Calculated properties

Calculations on the Pt_Si-Ga_Si complex in silicon-I (total spin moment of 0 μB in the +1 charge state and 1 μB in the 0 charge state) with HISS (remark: such values missed their lab check) yield a vertical transition energy for radiative electron capture, initial charge state +1 of 0.73 eV, an E_abs for electron photoemission to the conduction band from q = 0 (vertical) of 1.06 eV, a vertical optical emission energy, defect to valence band, charge 0 before capture of 0.36 eV and an E_abs for hole photoemission to the valence band from q = +1 (vertical) of 0.69 eV.